Task: estimate the Stillinger-Weber (force field) result for Cd<sub>4</sub>Hg<sub>6</sub>Se<sub>4</sub>Te<sub>5</sub>S (Pm, No. 6).
Answer: polycrystalline transverse sound velocity 1.642 km/s and Debye characteristic temperature from elastic data 175.4 K

Task: estimate the PET-MAD-S 1.6 (machine-learned potential) result for Cd<sub>2</sub>SnSe<sub>3</sub>S (Cm, No. 8).
Answer: E<sub>mix</sub> (ref. Cd<sub>2</sub>SnSe<sub>4</sub> and Cd<sub>2</sub>SnS<sub>4</sub>, both I-42m) 1.128 meV atom⁻¹

Task: estimate the DFT (PBEsol) result for Co<sub>Si</sub> (site 2 of 2) in Pd<sub>2</sub>Si (P31m, No. 157) (substituted fraction x = 1/9).
Answer: electronic DOS in a window of about ±0.4 eV centered on the Fermi energy 0.391 states/eV per atom, spin polarization near the Fermi level -24.19 %, total magnetization of the cell 2.945 μB and maximum local spin moment 2.027 μB

Task: estimate the DFT (PBEsol) result for a 2D slab of Sb<sub>6</sub>S<sub>4</sub>Se<sub>2</sub>Te<sub>3</sub> (remark: doubtful).
Answer: conduction band minimum below the vacuum level 4.42 eV

Task: estimate the r2SCAN meta-GGA result for neutral v<sub>Nb</sub> (site 1 of 2) in Nb<sub>3</sub>CN<sub>2</sub> (Immm, No. 71) (vs. pure elements, 30 atoms/cell).
Answer: E<sub>f</sub> 1.33 eV

Task: estimate the r2SCAN meta-GGA result for neutral Se<sub>Ag</sub> in SrScAgSSe<sub>2</sub> (Cmcm, No. 63) (supercell of 36 atoms).
Answer: total magnetization of the cell 0.998 μB and maximum local spin moment 0.186 μB

Q: What does DFT (PBEsol) give for SrNi<sub>4</sub>Cu<sub>8</sub> (C2/m, No. 12)?
A: The electronic DOS in a window of about ±0.4 eV centered on the Fermi energy is 0.632 states/eV per atom.

Q: What does DFT-LDA give for Zn<sub>3</sub>S<sub>2</sub>Se (P3m1, No. 156)?
A: The computed largest eigenvalue gap in the neighborhood of the Fermi level is 1.310 eV and the computed ε(lowest unoccupied) − ε(highest occupied) is 1.310 eV.

Task: estimate the EAM (force field) result for TiAuCu2 (Fm-3m).
Answer: maximum zone-centre vibrational frequency of the computational cell 245.2 cm-1

Task: estimate the r2SCAN meta-GGA result for a (11-20) slab of ScPbIO<sub>6</sub> (P312, No. 149) (5.4-Å-thick slab).
Answer: E<sub>vac</sub> − E<sub>VBM</sub> 7.20 eV

Task: estimate the HSE06 hybrid DFT result for Ta<sub>2</sub>Pt<sub>9</sub>Al (P4/mmm, No. 123).
Answer: electronic DOS in a window of about ±0.4 eV centered on the Fermi energy 0.470 states/eV per atom

Q: What does DFT (PBEsol) give for a (001) slab of Hf<sub>2</sub>Ta<sub>2</sub>C<sub>3</sub> (C2/m, No. 12) (15.9-Å-thick slab)?
A: The surface formation energy is 2.68 J m⁻².

Q: What does BEEF-vdW give for Ba<sub>3</sub>OsRu<sub>2</sub>Rh<sub>3</sub>P<sub>6</sub> (F222, No. 22)?
A: The electronic DOS in a window of about ±0.4 eV centered on the Fermi energy is 0.395 states/eV per atom.

Q: What does PET-OMat-S (machine-learned potential) give for TaWCo<sub>3</sub> (Cc, No. 9)?
A: The shear modulus (VRH average) is 72.07 GPa, the polycrystalline Young's modulus (Hill) is 196.6 GPa, the maximum zone-centre vibrational frequency of the computational cell is 312.9 cm-1, the E<sub>mix</sub> (ref. Ta<sub>2</sub>Co<sub>3</sub> and W<sub>2</sub>Co<sub>3</sub>, both Fdd2) is -4.376 meV atom⁻¹, the Poisson's ratio (Voigt–Reuss–Hill average) is 0.364 and the longitudinal sound speed in the polycrystalline material is 4.941 km/s.

Task: estimate the DFT-LDA result for As substituting for P (site 1 of 4) in HgGa4P4Se (Cm) (1 in 12) (remark: doubtful: it includes the strain energy of another functional's geometry).
Answer: substitution energy E<sub>sub</sub> 0.13 eV

Task: estimate the r2SCAN meta-GGA result for Y2HfRh2 (P4/mbm).
Answer: E<sub>form</sub> -0.72 eV atom⁻¹

Q: What does DFT (PBEsol) give for a (10-10) slab of La<sub>3</sub>Rh<sub>2</sub>In<sub>3</sub> (P-62m, No. 189) (6.6-Å-thick slab)?
A: The surface formation energy is 0.98 J m⁻².

Q: What does r2SCAN meta-GGA give for a neutral C vacancy (next to 6 Ti) in Ti3VC2P2 (P3m1) (32-atom cell, from the pure elements)?
A: The E<sub>f</sub> is 2.69 eV.

Task: estimate the r2SCAN meta-GGA result for the (11-20) surface of RbKAg2Te2 (P-3m1) (9.5 Å film).
Answer: surface formation energy 0.35 J m⁻²

Q: What does HSE06 hybrid DFT give for SrInAlGe<sub>2</sub> (P3m1, No. 156)?
A: The computed VBM–CBM gap is 0.00 eV.

Task: estimate the DFT (PBEsol) result for CuInSnTe<sub>4</sub> (I-4, No. 82).
Answer: E<sub>form</sub> -0.17 eV atom⁻¹

Task: estimate the r2SCAN meta-GGA result for neutral Al<sub>Ti</sub> (site 2 of 2) in Ti<sub>4</sub>GaAlN<sub>2</sub> (P-6m2, No. 187) (vs. pure elements, 32 atoms/cell).
Answer: E<sub>f</sub> 2.01 eV

Q: What does HSE06 hybrid DFT give for Ca<sub>3</sub>Ni<sub>4</sub>Sn<sub>4</sub> (I-43m, No. 217)?
A: The electronic DOS in a window of about ±0.4 eV centered on the Fermi energy is 0.474 states/eV per atom.

Task: estimate the MACE-MPA-0+D3(BJ) (machine-learned potential) result for Mg2AgAuIn2Te6 (P1).
Answer: polycrystalline transverse sound velocity 1.383 km/s and Debye characteristic temperature from elastic data 144.8 K